First-principles data

Within r2SCAN + SOC, Heusler Ni2CuSn (r2SCAN-relaxed structure) (remark: the lattice has imaginary phonons at 295 K in one or more functionals) is found to have an areal ballistic conductance for transport normal to the (001) plane of 1.06 ×10¹⁵ S/m², an areal ballistic conductance for transport normal to the (110) plane of 1.04 ×10¹⁵ S/m² and an areal ballistic conductance for transport normal to the (111) plane of 1.07 ×10¹⁵ S/m².
ZrTiAs [No. 139] (r2SCAN-relaxed structure) was studied in r2SCAN, where its areal ballistic conductance for transport normal to the (001) plane equals 0.191 ×10¹⁵ S/m², its areal ballistic conductance for transport normal to the (100) plane equals 0.532 ×10¹⁵ S/m², its areal ballistic conductance for transport normal to the (110) plane equals 0.473 ×10¹⁵ S/m², its areal ballistic conductance for transport normal to the (101) plane equals 0.519 ×10¹⁵ S/m² and its areal ballistic conductance for transport normal to the (111) plane equals 0.469 ×10¹⁵ S/m².
Lu2Zn17 [No. 166] (r2SCAN-relaxed structure) was studied in PBEsol, where its areal ballistic conductance for transport normal to the (0001) plane equals 0.407 ×10¹⁵ S/m², its areal ballistic conductance for transport normal to the (10-10) plane equals 0.395 ×10¹⁵ S/m², its areal ballistic conductance for transport normal to the (11-20) plane equals 0.391 ×10¹⁵ S/m² and its areal ballistic conductance for transport normal to the (10-11) plane equals 0.403 ×10¹⁵ S/m².
Mg3Pd [No. 185] (r2SCAN-relaxed structure) was studied in r2SCAN, where its areal ballistic conductance for transport normal to the (0001) plane equals 0.608 ×10¹⁵ S/m², its areal ballistic conductance for transport normal to the (10-10) plane equals 0.553 ×10¹⁵ S/m², its areal ballistic conductance for transport normal to the (11-20) plane equals 0.567 ×10¹⁵ S/m² and its areal ballistic conductance for transport normal to the (10-11) plane equals 0.595 ×10¹⁵ S/m².
Within r2SCAN + SOC, Zr2NiP2 [No. 194] (r2SCAN-relaxed structure) is found to have an areal ballistic conductance for transport normal to the (0001) plane of 0.154 ×10¹⁵ S/m², an areal ballistic conductance for transport normal to the (10-10) plane of 0.173 ×10¹⁵ S/m², an areal ballistic conductance for transport normal to the (11-20) plane of 0.170 ×10¹⁵ S/m² and an areal ballistic conductance for transport normal to the (10-11) plane of 0.173 ×10¹⁵ S/m².
Ti2SnC MAX phase was studied in PBEsol (remark: not checked against measurements), where its areal ballistic conductance for transport normal to the (0001) plane equals 0.337 ×10¹⁵ S/m², its areal ballistic conductance for transport normal to the (10-10) plane equals 0.633 ×10¹⁵ S/m², its areal ballistic conductance for transport normal to the (11-20) plane equals 0.634 ×10¹⁵ S/m², its areal ballistic conductance for transport normal to the (10-11) plane equals 0.637 ×10¹⁵ S/m² and its orientation-averaged ballistic conductance per unit area equals 0.570 ×10¹⁵ S/m².
Within r2SCAN, TaSn2 [Fddd] (r2SCAN structure, axes a < b < c) is found to have an areal ballistic conductance for transport normal to the (111) plane of 0.415 ×10¹⁵ S/m².
B2 OsAl (r2SCAN-relaxed structure) was studied in PBEsol, where its areal ballistic conductance for transport normal to the (001) plane equals 1.26 ×10¹⁵ S/m², its areal ballistic conductance for transport normal to the (110) plane equals 1.37 ×10¹⁵ S/m² and its areal ballistic conductance for transport normal to the (111) plane equals 1.39 ×10¹⁵ S/m².
Within HSE06, SrPd2As2 [No. 139] (r2SCAN-relaxed structure) is found to have an areal ballistic conductance for transport normal to the (001) plane of 0.572 ×10¹⁵ S/m², an areal ballistic conductance for transport normal to the (100) plane of 0.461 ×10¹⁵ S/m², an areal ballistic conductance for transport normal to the (110) plane of 0.457 ×10¹⁵ S/m², an areal ballistic conductance for transport normal to the (101) plane of 0.476 ×10¹⁵ S/m² and an areal ballistic conductance for transport normal to the (111) plane of 0.464 ×10¹⁵ S/m².
NiB [Cmcm] (r2SCAN structure, axes a < c < b) was studied in HSE06, where its areal ballistic conductance for transport normal to the (001) plane equals 0.846 ×10¹⁵ S/m², its areal ballistic conductance for transport normal to the (100) plane equals 0.612 ×10¹⁵ S/m², its areal ballistic conductance for transport normal to the (010) plane equals 0.688 ×10¹⁵ S/m², its areal ballistic conductance for transport normal to the (110) plane equals 0.623 ×10¹⁵ S/m², its areal ballistic conductance for transport normal to the (101) plane equals 0.687 ×10¹⁵ S/m² and its areal ballistic conductance for transport normal to the (011) plane equals 0.793 ×10¹⁵ S/m².
Nb7Ru6B8 [No. 175] (r2SCAN-relaxed structure) was studied in HSE06, where its areal ballistic conductance for transport normal to the (0001) plane equals 0.465 ×10¹⁵ S/m², its areal ballistic conductance for transport normal to the (10-10) plane equals 0.186 ×10¹⁵ S/m², its areal ballistic conductance for transport normal to the (11-20) plane equals 0.183 ×10¹⁵ S/m² and its areal ballistic conductance for transport normal to the (10-11) plane equals 0.445 ×10¹⁵ S/m².
Hf3Cu4Si2 [No. 189] (r2SCAN-relaxed structure) was studied in r2SCAN, where its areal ballistic conductance for transport normal to the (0001) plane equals 0.269 ×10¹⁵ S/m², its areal ballistic conductance for transport normal to the (10-10) plane equals 0.268 ×10¹⁵ S/m², its areal ballistic conductance for transport normal to the (11-20) plane equals 0.262 ×10¹⁵ S/m² and its areal ballistic conductance for transport normal to the (10-11) plane equals 0.282 ×10¹⁵ S/m².
Pd5TlSe [No. 123] (r2SCAN-relaxed structure) was studied in HSE06, where its areal ballistic conductance for transport normal to the (001) plane equals 0.312 ×10¹⁵ S/m², its areal ballistic conductance for transport normal to the (100) plane equals 0.327 ×10¹⁵ S/m², its areal ballistic conductance for transport normal to the (110) plane equals 0.371 ×10¹⁵ S/m², its areal ballistic conductance for transport normal to the (101) plane equals 0.352 ×10¹⁵ S/m² and its areal ballistic conductance for transport normal to the (111) plane equals 0.377 ×10¹⁵ S/m².
Within r2SCAN + SOC, Pd5Ga3 [Pbam] (r2SCAN structure, axes c < a < b) is found to have an areal ballistic conductance for transport normal to the (111) plane of 0.445 ×10¹⁵ S/m².
Pd2In [No. 62] (at the r2SCAN equilibrium geometry, lattice constants ordered b < a < c) was studied in HSE06, where its areal ballistic conductance for transport normal to the (001) plane equals 0.662 ×10¹⁵ S/m², its areal ballistic conductance for transport normal to the (100) plane equals 0.433 ×10¹⁵ S/m², its areal ballistic conductance for transport normal to the (010) plane equals 0.594 ×10¹⁵ S/m², its areal ballistic conductance for transport normal to the (110) plane equals 0.548 ×10¹⁵ S/m², its areal ballistic conductance for transport normal to the (101) plane equals 0.494 ×10¹⁵ S/m² and its areal ballistic conductance for transport normal to the (011) plane equals 0.650 ×10¹⁵ S/m².
Nb2GaC MAX phase [No. 194] (r2SCAN-relaxed structure) was studied in r2SCAN, where its areal ballistic conductance for transport normal to the (0001) plane equals 0.366 ×10¹⁵ S/m², its areal ballistic conductance for transport normal to the (10-10) plane equals 0.637 ×10¹⁵ S/m², its areal ballistic conductance for transport normal to the (11-20) plane equals 0.636 ×10¹⁵ S/m² and its areal ballistic conductance for transport normal to the (10-11) plane equals 0.633 ×10¹⁵ S/m².